Formula, System, Theory, Remark, Nuclear stopping cross section (at 199 eV) [eV Å²], Nuclear stopping cross section (at 597 eV) [eV Å²], Nuclear stopping cross section (at 1990 eV) [eV Å²], Nuclear stopping cross section (at 5969 eV) [eV Å²]
isolated neutral Os–Ir atom pair, "osmium projectile, iridium target at rest, energies in the laboratory system, classical scattering by the repulsive branch of the lowest state identified", scalar-relativistic r2SCAN, not checked against measurements, 516, 1080, 2200, 3900